When CaMg5Sb2As2 [No. 164] is calculated with r2SCAN+rVV10, the density is 3.76 g/cm³, the energy above competing phases is 47 meV/atom and the cohesive energy is 3.08 eV/atom. We ran r2SCAN on the silver copper oxide AgCuO2 [No. 12] and found that its density is 7.03 g/cm³, its cohesive energy is 3.59 eV/atom and its states at Fermi level is 0.153 per eV per atom. We ran r2SCAN on potassium graphite (KC8) [No. 191] and found that its density is 1.98 g/cm³, its energy above competing phases is 6 meV/atom, its cohesive energy is 6.91 eV/atom and its states at Fermi level is 0.26 per eV per atom. We ran r2SCAN on Zr(TeO3)2 [P21] and found that its density is 4.98 g/cm³ and its cohesive energy is 4.98 eV/atom. We ran r2SCAN on K2Cd3Tl intermetallic [No. 166] and found that its density is 5.66 g/cm³, its energy above competing phases is 37 meV/atom, its cohesive energy is 1.26 eV/atom and its states at Fermi level is 0.44 per eV per atom. We ran r2SCAN on the strontium neodymium indium oxide SrNdInO4 [No. 36] and found that its density is 6.30 g/cm³. When the sodium palladium zinc hydride Na2PdZnH6 [No. 225] is calculated with PBEsol, the density is 3.95 g/cm³ and the states at Fermi level is 0.11 per eV per atom. We ran r2SCAN on the lithium copper nitride Li3Cu3N2 [No. 155] and found that its density is 3.69 g/cm³ and its cohesive energy is 3.51 eV/atom.